{"formula": "Cu4OSe", "sg": "P-43m", "case": "(110) surface plane, 6.6 Å film", "xc": "r2SCAN+rVV10", "VBM depth below vacuum [eV]": 5.29}
{"formula": "In2Ga2P3As", "sg": "R3m", "case": "(11-20) surface plane, 8.2 Å film", "xc": "PBE+D3", "VBM depth below vacuum [eV]": 5.24}
{"formula": "ordered In0.5Ga0.5Se", "case": "2D slab", "xc": "rev-vdW-DF2", "VBM depth below vacuum [eV]": 6.12}
{"formula": "WSSe", "sg": "R3m", "case": "2D slab, 4 layers", "xc": "DFT (r2SCAN)", "remark": "doubtful", "VBM depth below vacuum [eV]": 5.79}
{"formula": "tetragonal zircon BiVO4", "case": "(110) surface plane, 10.5 Å film", "xc": "hybrid DFT (HSE06)", "VBM depth below vacuum [eV]": 8.69}
{"formula": "SnTe2", "sg": "Pa-3", "case": "(001) surface, 7.5 Å film", "xc": "DFT (LDA)", "VBM depth below vacuum [eV]": 4.59}
{"formula": "GeTe", "sg": "Pnma", "case": "(001) surface plane, 6.4 Å film", "xc": "DFT (PBE)", "VBM depth below vacuum [eV]": 4.81}
{"formula": "Cd2HgSeTe2", "sg": "P3m1", "case": "(11-20) surface plane, 9.0 Å film", "xc": "DFT (PBEsol)", "VBM depth below vacuum [eV]": 5.26}